HSE predicts that F_O in low-density a-InGaZnO$_4$ (4.75 g/cm³) (where the host O had one 1.83 Å bond to Ga and two bonds to In of 2.10 and 2.21 Å) (remark: a learned potential made the glass; not checked against measurements; one site in one model; includes a lasting rearrangement of the glass) has a (+1/−1) charge transition level below the CBM of -0.23 eV.